Relaxed structures from a DFT study of N on Si's site at the Si core of the Frank partial of vacancy type in SiC (P63mc)

They can include metastable forms and reference structures, such as a clean host or a free molecule. Learned potentials proposed many of the starting structures, and made any amorphous part.

The defect in the dipole's cell (C360NSi359, charge -1), relaxed in r2SCAN:
720
Lattice="15.9459 -19.0004 0.0069 16.0182 19.0004 0.1043 0 0 12.3107" pbc="T T T"
C 15.932 -9.077 0.031
Si 19.472 -8.434 0.049
C 21.251 -8.997 0.053
Si 24.795 -8.039 0.066
C 14.196 -6.492 0.05
C 19.482 -6.546 0.072
Si 15.983 -5.931 0.068
Si 21.238 -5.861 0.076
C 16.035 -4.06 0.103
C 21.258 -3.997 0.096
C 10.712 -3.709 0.066
Si 17.801 -3.435 0.109
Si 12.552 -3.338 0.102
C 17.881 -1.562 0.148
C 8.99 2.861 0.119
C 19.492 3.428 0.144
Si 21.24 4.012 0.125
Si 16.037 4.056 0.149
C 10.687 5.602 0.115
Si 7.114 5.744 0.067
C 16.01 5.93 0.119
C 21.267 5.869 0.089
Si 12.457 6.374 0.117
Si 17.77 6.573 0.108
C 7.124 7.651 0.065
C 12.466 8.252 0.096
C 17.766 8.466 0.086
Si 10.657 8.681 0.087
Si 15.989 9.08 0.088
C 10.66 10.562 0.067
C 12.697 -1.512 0.184
Si 10.986 -0.872 0.234
Si 16.142 -0.935 0.159
Si 21.383 -0.899 0.154
C 16.138 0.93 0.192
Si 14.401 1.549 0.206
Si 19.583 1.559 0.225
C 14.298 3.409 0.16
Si 10.736 3.743 0.153
C 11.049 0.916 0.293
C 21.351 0.942 0.317
Si 9.228 1.022 0.398
Si 6.352 0.231 1.224
C 4.489 -0.358 1.348
C 7.999 -3.317 1.406
C 2.625 -2.901 1.448
Si 4.453 -2.306 1.42
Si 0.775 0.321 1.432
C 24.959 0.663 1.44
C 16.773 -16.756 1.473
C 18.611 -14.203 1.521
C 13.213 -14.051 1.502
Si 15.014 -13.497 1.517
Si 20.4 -13.52 1.548
C 15.031 -11.576 1.543
C 9.725 -11.107 1.515
Si 13.272 -10.837 1.539
C 7.942 -8.387 1.497
Si 11.51 -8.153 1.538
C 6.164 -5.673 1.475
Si 7.97 -5.224 1.46
C 6.346 2.284 1.48
Si 2.655 2.875 1.471
Si 23.866 3.811 1.507
C 20.397 -11.59 1.574
Si 18.602 -10.998 1.562
C 18.596 -9.098 1.581
C 13.26 -8.94 1.556
C 23.922 -8.75 1.602
Si 16.828 -8.458 1.577
Si 22.118 -8.302 1.597
C 16.845 -6.568 1.603
C 22.12 -6.432 1.611
C 11.519 -6.269 1.556
Si 18.613 -5.935 1.613
Si 13.34 -5.835 1.591
Si 23.87 -5.696 1.605
C 18.652 -4.061 1.641
C 13.401 -3.985 1.637
C 23.853 -3.872 1.604
Si 15.187 -3.419 1.648
Si 20.406 -3.397 1.642
Si 9.819 -3.012 1.608
Si 25.496 -2.931 1.6
C 29.1 -2.932 1.577
Si 24.186 -1.042 1.599
C 30.878 -0.308 1.552
Si 27.054 0.577 1.576
C 27.339 2.511 1.556
Si 29.164 3.012 1.582
Si 8.037 3.305 1.632
C 8.026 5.215 1.618
C 23.918 5.66 1.561
Si 25.737 5.986 1.597
Si 9.775 6.095 1.646
Si 20.413 6.515 1.633
C 9.794 7.979 1.628
Si 7.979 8.373 1.606
C 15.121 8.423 1.632
C 20.414 8.397 1.614
Si 23.99 8.72 1.602
Si 13.326 8.942 1.63
Si 18.652 9.08 1.621
C 13.316 10.841 1.61
C 18.638 10.979 1.604
Si 11.507 11.301 1.604
Si 22.2 11.416 1.599
Si 16.854 11.635 1.604
C 11.492 13.213 1.592
C 16.838 13.557 1.586
Si 13.21 14.093 1.587
Si 18.635 14.175 1.578
Si 14.959 16.755 1.563
C 15.284 -1.554 1.695
C 20.503 -1.535 1.679
Si 13.557 -0.917 1.722
Si 18.747 -0.933 1.69
C 18.725 0.932 1.746
Si 16.981 1.562 1.727
C 11.682 3.319 1.704
C 16.901 3.439 1.69
C 22.071 3.413 1.667
Si 13.414 3.988 1.694
Si 18.647 4.058 1.682
C 13.371 5.84 1.66
C 18.639 5.935 1.65
Si 15.125 6.536 1.654
C 9.954 -1.181 1.802
C 13.576 0.925 1.754
Si 11.836 1.504 1.806
Si 22.266 1.605 1.883
C 8.768 -0.07 2.045
N 24.064 1.562 2.323
C 7.283 -0.559 2.61
Si 7.18 -2.51 2.9
Si 3.559 0.304 2.92
C 24.606 2.899 2.937
C 14.03 -16.698 3.009
Si 15.859 -16.104 3.017
C 15.904 -14.177 3.048
Si 12.338 -13.343 3.046
Si 8.844 -7.852 3.037
C 8.832 -5.951 3.017
Si 5.311 -4.947 3.007
C 5.345 -3.003 2.969
C 1.712 -0.325 2.959
C 3.581 2.236 3.001
Si 5.399 2.906 3.027
Si 17.703 -13.559 3.063
C 17.711 -11.639 3.093
C 12.359 -11.413 3.068
Si 15.935 -10.974 3.086
Si 21.261 -10.886 3.121
Si 10.624 -10.582 3.059
C 15.933 -9.077 3.107
C 21.25 -8.998 3.129
C 10.595 -8.685 3.069
Si 14.175 -8.372 3.099
Si 19.472 -8.434 3.126
Si 24.796 -8.039 3.141
C 14.196 -6.492 3.126
C 19.482 -6.546 3.148
C 24.799 -6.17 3.14
Si 15.983 -5.931 3.145
Si 10.661 -5.574 3.093
Si 26.517 -5.257 3.137
C 10.711 -3.709 3.144
Si 22.998 -3.301 3.148
C 26.491 -3.335 3.129
Si 28.149 -2.322 3.115
C 23.155 -1.417 3.134
C 28.047 -0.274 3.075
Si 29.938 0.349 3.089
Si 26.466 3.203 3.099
C 5.379 4.869 3.08
C 26.541 5.173 3.135
Si 7.114 5.744 3.144
Si 23.072 6.32 3.121
C 7.124 7.651 3.142
C 23.073 8.2 3.139
C 10.66 10.562 3.145
C 21.302 10.848 3.14
C 15.971 10.983 3.147
Si 14.17 11.555 3.144
Si 19.536 11.588 3.139
C 14.143 13.495 3.128
C 19.526 13.508 3.12
Si 15.923 14.19 3.122
C 15.898 16.117 3.103
Si 17.721 16.751 3.089
Si 21.238 -5.86 3.153
C 16.035 -4.06 3.18
C 21.258 -3.997 3.172
Si 17.801 -3.436 3.185
Si 12.552 -3.338 3.18
C 17.883 -1.563 3.223
Si 16.144 -0.936 3.234
Si 21.385 -0.9 3.22
C 8.99 2.861 3.197
C 14.299 3.408 3.237
C 19.498 3.426 3.224
Si 10.735 3.743 3.231
Si 21.25 4.005 3.216
Si 16.038 4.056 3.226
C 10.687 5.602 3.193
C 16.01 5.93 3.196
C 21.27 5.863 3.177
Si 12.457 6.374 3.195
Si 17.77 6.572 3.187
C 12.466 8.252 3.173
C 17.765 8.465 3.164
Si 10.657 8.681 3.165
Si 21.32 8.955 3.15
Si 15.989 9.08 3.166
C 12.696 -1.513 3.262
Si 10.985 -0.872 3.312
C 16.141 0.93 3.264
C 21.367 0.935 3.346
Si 14.402 1.549 3.281
Si 19.595 1.556 3.284
C 11.048 0.916 3.37
Si 9.227 1.022 3.475
Si 6.352 0.231 4.301
C 4.49 -0.357 4.425
C 16.777 -16.754 4.549
Si 7.969 -5.224 4.537
C 7.999 -3.317 4.483
C 2.625 -2.901 4.525
Si 4.453 -2.306 4.497
Si 0.78 0.322 4.51
Si 2.656 2.876 4.548
C 18.612 -14.202 4.598
C 13.221 -14.046 4.578
Si 15.018 -13.494 4.588
Si 20.4 -13.52 4.625
C 15.034 -11.574 4.618
C 9.719 -11.118 4.592
Si 18.603 -10.998 4.639
Si 13.273 -10.837 4.609
C 13.26 -8.94 4.627
C 7.942 -8.39 4.574
Si 11.51 -8.153 4.612
C 11.52 -6.269 4.632
C 6.164 -5.674 4.553
Si 24.289 -1.052 4.612
C 30.892 -0.307 4.629
C 25.417 0.343 4.621
Si 27.196 0.488 4.63
C 6.347 2.284 4.557
C 27.364 2.5 4.643
Si 23.871 3.71 4.604
C 23.926 5.593 4.629
Si 14.966 16.757 4.641
C 20.397 -11.59 4.651
C 18.596 -9.098 4.658
C 23.922 -8.75 4.679
Si 16.828 -8.458 4.653
Si 22.116 -8.306 4.674
C 16.845 -6.568 4.68
C 22.115 -6.441 4.688
Si 18.613 -5.935 4.69
Si 13.34 -5.835 4.667
Si 23.863 -5.711 4.681
C 18.652 -4.061 4.718
C 13.401 -3.985 4.714
C 23.841 -3.901 4.679
Si 15.187 -3.419 4.725
Si 20.406 -3.396 4.717
Si 9.819 -3.012 4.686
Si 25.484 -2.968 4.669
C 29.108 -2.932 4.655
Si 29.17 3.015 4.655
Si 8.037 3.305 4.71
C 8.026 5.215 4.696
C 13.371 5.839 4.738
C 18.639 5.932 4.728
Si 25.736 5.969 4.671
Si 9.775 6.095 4.723
Si 15.125 6.536 4.731
Si 20.413 6.511 4.713
C 9.795 7.978 4.706
Si 7.979 8.373 4.684
C 15.12 8.423 4.709
C 20.413 8.394 4.693
Si 23.991 8.716 4.678
Si 13.326 8.942 4.708
Si 18.652 9.079 4.698
C 13.316 10.842 4.687
C 18.638 10.978 4.682
Si 11.506 11.303 4.681
Si 22.201 11.415 4.676
Si 16.854 11.635 4.682
C 11.493 13.217 4.669
C 16.838 13.557 4.664
Si 13.212 14.094 4.664
Si 18.635 14.175 4.655
C 15.285 -1.554 4.771
C 20.503 -1.533 4.752
Si 13.558 -0.917 4.798
Si 18.749 -0.935 4.765
C 13.577 0.925 4.83
C 18.73 0.93 4.809
Si 16.984 1.562 4.797
C 11.682 3.319 4.781
C 22.084 3.339 4.755
C 16.901 3.438 4.767
Si 13.414 3.988 4.771
Si 18.648 4.054 4.76
C 9.954 -1.181 4.88
Si 11.836 1.504 4.883
Si 22.236 1.486 4.96
C 8.768 -0.07 5.123
C 7.283 -0.559 5.687
Si 24.547 1.24 5.896
C 5.344 -3.002 6.046
Si 7.18 -2.51 5.977
C 1.716 -0.324 6.039
Si 3.561 0.305 5.999
C 14.04 -16.694 6.087
Si 15.864 -16.1 6.094
C 15.907 -14.173 6.124
Si 17.705 -13.558 6.14
Si 12.373 -13.305 6.12
C 12.378 -11.389 6.147
Si 10.629 -10.58 6.132
C 10.596 -8.683 6.144
Si 8.845 -7.852 6.112
C 8.832 -5.95 6.093
Si 5.311 -4.947 6.084
C 3.582 2.237 6.079
Si 5.4 2.907 6.105
C 17.712 -11.638 6.17
Si 15.936 -10.972 6.163
Si 21.261 -10.886 6.2
C 15.933 -9.076 6.184
C 21.25 -8.999 6.208
Si 14.175 -8.372 6.174
Si 19.472 -8.434 6.204
Si 24.796 -8.04 6.22
C 14.196 -6.492 6.202
C 19.481 -6.547 6.227
C 24.799 -6.172 6.219
Si 15.983 -5.931 6.222
Si 21.237 -5.862 6.229
Si 10.662 -5.574 6.17
Si 26.518 -5.256 6.214
C 21.256 -3.998 6.249
C 10.712 -3.709 6.221
Si 22.999 -3.306 6.212
C 26.494 -3.33 6.208
Si 28.165 -2.321 6.195
C 23.169 -1.423 6.186
C 28.123 -0.279 6.172
Si 29.97 0.348 6.18
C 24.705 3.079 6.153
Si 26.544 3.311 6.178
C 5.379 4.87 6.157
C 26.597 5.241 6.21
Si 7.114 5.744 6.222
C 21.272 5.845 6.248
Si 23.074 6.304 6.191
C 7.124 7.651 6.22
C 23.075 8.19 6.21
C 17.765 8.465 6.241
Si 10.657 8.681 6.242
Si 21.321 8.953 6.225
Si 15.988 9.079 6.243
C 10.661 10.561 6.222
C 21.303 10.846 6.217
C 15.971 10.982 6.225
Si 14.17 11.555 6.222
Si 19.536 11.587 6.217
C 14.144 13.495 6.206
C 19.526 13.508 6.198
Si 15.924 14.19 6.2
C 15.901 16.118 6.182
Si 17.723 16.752 6.167
C 16.035 -4.06 6.258
Si 17.801 -3.436 6.262
Si 12.553 -3.338 6.257
C 17.882 -1.562 6.299
C 12.698 -1.512 6.339
Si 16.144 -0.935 6.311
Si 21.381 -0.915 6.303
C 16.141 0.93 6.338
C 8.99 2.861 6.275
C 14.297 3.408 6.314
C 19.494 3.42 6.303
Si 10.736 3.743 6.308
Si 21.254 3.979 6.287
Si 16.036 4.055 6.302
C 10.688 5.601 6.271
C 16.009 5.929 6.273
Si 12.457 6.373 6.272
Si 17.769 6.571 6.263
C 12.466 8.252 6.251
Si 10.986 -0.872 6.389
C 11.05 0.916 6.448
C 21.294 0.913 6.448
Si 14.403 1.549 6.357
Si 19.563 1.548 6.368
Si 9.228 1.022 6.553
Si 6.352 0.231 7.38
C 4.489 -0.357 7.504
C 16.78 -16.753 7.629
C 7.942 -8.388 7.649
C 6.164 -5.673 7.63
Si 7.97 -5.224 7.614
C 8 -3.317 7.561
C 2.625 -2.9 7.604
Si 4.453 -2.305 7.576
Si 0.787 0.322 7.593
C 25.261 0.471 7.563
C 6.346 2.285 7.635
Si 2.658 2.877 7.627
C 18.613 -14.201 7.676
C 13.229 -14.038 7.656
Si 15.025 -13.49 7.668
Si 20.401 -13.52 7.703
C 15.038 -11.571 7.697
C 20.397 -11.59 7.73
C 9.726 -11.101 7.67
Si 18.603 -10.997 7.717
Si 13.281 -10.826 7.689
C 18.596 -9.098 7.736
C 13.263 -8.932 7.707
Si 16.827 -8.458 7.731
Si 11.511 -8.151 7.689
C 11.52 -6.267 7.709
Si 13.341 -5.835 7.744
Si 25.495 -2.967 7.749
C 29.112 -2.937 7.737
Si 24.233 -1.087 7.697
C 30.909 -0.306 7.717
Si 27.187 0.523 7.657
C 27.366 2.52 7.719
Si 29.182 3.022 7.731
Si 23.883 3.79 7.702
C 23.929 5.643 7.725
Si 25.75 5.997 7.748
C 11.493 13.215 7.748
C 16.838 13.557 7.743
Si 13.214 14.092 7.744
Si 18.635 14.175 7.734
Si 14.971 16.756 7.722
C 23.922 -8.75 7.757
Si 22.116 -8.305 7.752
C 16.844 -6.569 7.758
C 22.116 -6.438 7.766
Si 18.611 -5.936 7.768
Si 23.866 -5.707 7.757
C 18.649 -4.063 7.796
C 13.402 -3.985 7.791
C 23.846 -3.891 7.756
Si 15.188 -3.418 7.803
Si 20.403 -3.402 7.795
Si 9.819 -3.012 7.763
C 15.286 -1.553 7.85
C 20.498 -1.543 7.836
Si 18.743 -0.935 7.844
Si 8.037 3.305 7.787
C 16.897 3.439 7.844
C 22.094 3.359 7.832
Si 13.413 3.988 7.849
Si 18.643 4.055 7.835
C 8.026 5.215 7.774
C 13.371 5.839 7.815
C 18.638 5.933 7.804
Si 9.775 6.095 7.801
Si 15.124 6.536 7.809
Si 20.414 6.508 7.784
C 9.795 7.978 7.784
Si 7.979 8.373 7.761
C 15.12 8.422 7.787
C 20.414 8.393 7.767
Si 23.991 8.718 7.751
Si 13.326 8.942 7.785
Si 18.653 9.078 7.774
C 13.316 10.842 7.765
C 18.638 10.978 7.759
Si 11.507 11.302 7.759
Si 22.201 11.416 7.752
Si 16.854 11.635 7.76
Si 13.559 -0.917 7.876
C 13.58 0.925 7.908
C 18.704 0.929 7.896
Si 16.97 1.562 7.879
C 11.682 3.318 7.859
C 9.955 -1.181 7.958
Si 11.837 1.504 7.961
Si 22.178 1.511 8.029
C 8.769 -0.07 8.2
C 7.284 -0.559 8.765
Si 24.472 1.278 9.014
C 5.345 -3.002 9.124
Si 7.18 -2.51 9.055
C 1.715 -0.325 9.122
Si 3.561 0.305 9.08
C 14.037 -16.693 9.165
Si 15.866 -16.1 9.172
C 15.908 -14.174 9.203
Si 17.706 -13.558 9.218
Si 12.376 -13.299 9.197
C 17.713 -11.638 9.249
C 12.38 -11.384 9.224
Si 15.938 -10.971 9.242
Si 10.633 -10.57 9.211
C 10.598 -8.677 9.222
Si 8.845 -7.85 9.189
C 8.832 -5.949 9.17
Si 10.662 -5.573 9.248
Si 5.311 -4.946 9.162
C 28.061 -0.271 9.227
Si 29.953 0.353 9.245
C 3.582 2.237 9.158
Si 5.4 2.907 9.183
C 24.696 3.102 9.232
C 5.378 4.87 9.236
Si 17.722 16.751 9.248
Si 21.261 -10.886 9.277
C 15.933 -9.075 9.263
C 21.25 -8.998 9.285
Si 14.176 -8.368 9.255
Si 19.471 -8.435 9.282
Si 24.796 -8.04 9.298
C 14.196 -6.489 9.282
C 19.48 -6.547 9.305
C 24.798 -6.171 9.296
Si 15.983 -5.93 9.3
Si 21.236 -5.863 9.308
Si 26.518 -5.263 9.293
C 16.035 -4.059 9.336
C 21.254 -3.998 9.329
C 10.712 -3.709 9.299
Si 17.801 -3.435 9.342
Si 12.553 -3.338 9.335
Si 22.994 -3.312 9.292
C 26.492 -3.336 9.288
Si 28.155 -2.33 9.269
C 23.157 -1.419 9.273
Si 26.539 3.323 9.259
C 26.597 5.249 9.287
C 10.688 5.601 9.348
Si 7.114 5.744 9.3
C 21.271 5.859 9.323
Si 23.07 6.336 9.272
Si 17.769 6.572 9.34
C 7.124 7.651 9.298
C 23.072 8.211 9.289
C 12.466 8.252 9.329
C 17.765 8.465 9.318
Si 10.657 8.681 9.32
Si 21.318 8.96 9.302
Si 15.988 9.08 9.321
C 10.661 10.562 9.3
C 21.301 10.851 9.294
C 15.971 10.983 9.302
Si 14.17 11.555 9.301
Si 19.535 11.589 9.294
C 14.143 13.495 9.286
C 19.526 13.509 9.276
Si 15.924 14.19 9.28
C 15.899 16.118 9.264
C 17.883 -1.562 9.381
C 12.698 -1.512 9.417
Si 16.143 -0.935 9.392
Si 21.365 -0.91 9.382
C 16.14 0.931 9.425
Si 14.401 1.549 9.439
Si 19.545 1.553 9.445
C 8.99 2.861 9.352
C 14.297 3.408 9.393
C 19.491 3.425 9.378
Si 10.736 3.743 9.386
Si 21.247 3.997 9.36
Si 16.035 4.056 9.38
C 16.009 5.93 9.351
Si 12.457 6.373 9.35
Si 10.986 -0.872 9.467
C 11.05 0.916 9.525
C 21.271 0.92 9.524
Si 9.228 1.022 9.63
Si 6.353 0.231 10.458
C 8 -3.317 10.638
C 4.491 -0.357 10.582
C 25.262 0.453 10.593
C 16.773 -16.755 10.708
C 13.226 -14.039 10.733
Si 15.023 -13.491 10.746
C 9.727 -11.094 10.747
C 7.943 -8.383 10.728
C 6.164 -5.672 10.708
Si 7.97 -5.224 10.692
C 2.625 -2.901 10.682
Si 4.454 -2.306 10.653
Si 0.773 0.323 10.672
Si 27.169 0.527 10.737
C 6.347 2.284 10.713
Si 2.656 2.875 10.705
C 18.611 -14.202 10.755
Si 20.4 -13.52 10.782
C 15.037 -11.572 10.775
C 20.397 -11.59 10.808
Si 18.602 -10.998 10.795
Si 13.281 -10.825 10.768
C 18.596 -9.098 10.814
C 13.263 -8.932 10.786
C 23.922 -8.749 10.836
Si 16.827 -8.458 10.81
Si 22.116 -8.305 10.83
Si 11.511 -8.15 10.769
C 16.845 -6.568 10.836
C 22.117 -6.438 10.844
C 11.519 -6.267 10.788
Si 18.612 -5.935 10.847
Si 13.34 -5.835 10.823
Si 23.865 -5.708 10.835
C 23.843 -3.891 10.833
Si 9.819 -3.012 10.841
Si 25.493 -2.973 10.828
C 29.099 -2.928 10.817
Si 24.225 -1.1 10.784
C 30.868 -0.307 10.796
C 27.359 2.521 10.794
Si 29.177 3.022 10.81
Si 23.869 3.825 10.768
C 23.924 5.668 10.799
Si 25.748 6.007 10.826
Si 7.979 8.373 10.839
C 20.413 8.399 10.845
Si 23.99 8.727 10.831
C 13.315 10.841 10.843
C 18.638 10.979 10.837
Si 11.506 11.302 10.838
Si 22.2 11.418 10.831
Si 16.854 11.635 10.837
C 11.49 13.217 10.828
C 16.838 13.557 10.82
Si 13.21 14.093 10.823
Si 18.635 14.175 10.811
Si 14.959 16.756 10.801
C 18.652 -4.061 10.875
C 13.401 -3.985 10.87
Si 15.188 -3.418 10.881
Si 20.405 -3.397 10.877
C 15.285 -1.554 10.928
C 20.501 -1.534 10.921
Si 18.744 -0.933 10.926
Si 8.038 3.305 10.865
C 11.682 3.319 10.937
C 16.897 3.439 10.923
C 22.084 3.382 10.902
Si 13.413 3.988 10.927
Si 18.642 4.057 10.913
C 8.026 5.215 10.851
C 13.371 5.839 10.893
C 18.638 5.935 10.881
Si 9.775 6.095 10.879
Si 15.125 6.536 10.887
Si 20.41 6.517 10.861
C 9.794 7.978 10.861
C 15.121 8.423 10.865
Si 13.326 8.942 10.863
Si 18.652 9.081 10.852
C 9.955 -1.181 11.035
Si 13.558 -0.917 10.955
C 13.577 0.925 10.988
C 18.719 0.932 10.989
Si 11.836 1.504 11.039
Si 16.976 1.563 10.966
Si 22.179 1.535 11.077
C 8.769 -0.07 11.278
C 7.284 -0.559 11.843
Si 24.456 1.318 12.007
Si 7.18 -2.51 12.133
C 14.023 -16.695 12.245
C 8.832 -5.949 12.249
Si 5.311 -4.946 12.24
C 5.345 -3.002 12.202
C 1.711 -0.326 12.195
Si 3.559 0.304 12.154
C 3.581 2.236 12.235
Si 15.858 -16.103 12.252
C 15.902 -14.176 12.283
Si 17.703 -13.559 12.297
Si 12.372 -13.303 12.276
C 17.711 -11.64 12.327
C 12.378 -11.387 12.3
Si 15.934 -10.973 12.321
Si 10.632 -10.574 12.292
C 10.597 -8.68 12.302
Si 14.174 -8.372 12.335
Si 8.844 -7.85 12.269
Si 10.661 -5.574 12.327
C 27.963 -0.267 12.332
Si 29.919 0.356 12.34
Si 5.399 2.906 12.261
C 24.69 3.13 12.263
Si 26.528 3.328 12.33
C 5.378 4.869 12.313
C 15.897 16.117 12.338
Si 17.721 16.75 12.323
Si 21.261 -10.885 12.355
C 24.796 -6.169 12.375
Si 26.514 -5.262 12.375
Si 22.998 -3.308 12.374
C 26.48 -3.335 12.37
Si 28.132 -2.326 12.353
C 23.165 -1.425 12.357
C 26.594 5.25 12.364
Si 23.066 6.343 12.351
C 23.071 8.216 12.368
Si 21.317 8.961 12.381
C 21.3 10.852 12.372
C 15.971 10.982 12.38
Si 14.17 11.555 12.378
Si 19.535 11.589 12.372
C 14.143 13.495 12.362
C 19.526 13.509 12.354
Si 15.923 14.189 12.356
